Computed values

At the SevenNet-l3i5 (machine-learned potential) level, t-hafnium dioxide ((001) plane strained biaxially by +0.8%) shows a strain energy per atom of 2.520 meV per atom and a mean biaxial stress (tension positive) of 4.452 GPa. According to PET-MAD-S 1.6 (machine-learned potential), rhombohedral ScInN2 in R-3m ([0001] axis strained by +3%, remaining dimensions unchanged) has a strain energy per atom of 12.50 meV per atom and a uniaxial stress σ (positive in tension) of 11.10 GPa.